Calculated properties

Within DFT (LDA), the (11-20) face of trigonal strontium lanthanum copper antimonide (SrLaCu2Sb2) in P-3m1 (film thickness 4.4 Å) is found to have a DOS within ~0.2 eV of E_F of 0.709 states/eV per atom.
Within DFT-HSE06, cubic YMnCo4 intermetallic in F-43m is found to have a DOS within ~0.4 eV of E_F of 0.374 states/eV per atom, a spin polarization around the Fermi energy of -14.96 % and a maximum local spin moment of 4.172 μ_B.
Within DFT-r2SCAN, the (100) face of orthorhombic InAu3Sn intermetallic in Pmmn (film thickness 7.4 Å) is found to have a DOS within ~0.2 eV of E_F of 0.354 states/eV per atom.
Within DFT-PBEsol, neutral Si_Ni (next to 8 Ni and 4 Si) in tetragonal nickel gallium silicide (Ni5Ga2Si) in I4/mmm (32-atom supercell) (remark: doubtful: the average over energy may be far from the value at the Fermi level itself, and can even change the other way) is found to have a DOS within ~0.4 eV of E_F of 0.526 states/eV per atom.
Within DFT-HSE06, the (10-10) face of hexagonal Eu in P6_3/mmc (film thickness 9.9 Å) is found to have an E_vac − E_F of 2.92 eV. Measurements on Eu (bcc, Im-3m) find a work function of 2.5 eV.
The (001) surface of PtPS in P213 (8.7 Å film) was studied in MS-B86bl, where its DOS within ~0.2 eV of E_F equals 0.315 states/eV per atom.
In substituting for Ge (site 2 of 3) in Ge5Te6 in C2/m (1 in 15) was studied in DFT (LDA), where its DOS within ~0.4 eV of E_F equals 0.439 states/eV per atom.
Within DFT-PBEsol, the (100) face of orthorhombic hafnium cobalt germanide (Hf3CoGe2) in Pnma (film thickness 5.3 Å) is found to have a DOS within ~0.2 eV of E_F of 0.918 states/eV per atom.
Within DFT-PBEsol, monoclinic AsBiP2Sb2Sc6 in C2/m is found to have a DOS within ~0.4 eV of E_F of 0.312 states/eV per atom and a mixing energy relative to Sc6As3Sb2Bi and Sc6P3Sb2Bi in the C2/m structure of 3.877 meV atom⁻¹.
ZrTaCSn in P-3m1 was studied in DFT-HSE06, where its calculated band gap equals 0.00 eV.
Within DFT-r2SCAN, Bi_Ta in rock-salt CTa (1-in-27 replacement) is found to have a substitution energy E_sub of 7.52 eV.
Within DFT-HSE06, the (11-20) surface of RhNiCu2 in R-3m (5.1 Å film) is found to have a DOS within ~0.2 eV of E_F of 0.298 states/eV per atom, a spin polarization around the Fermi energy of -28.78 % and a maximum local spin moment of 1.291 μ_B.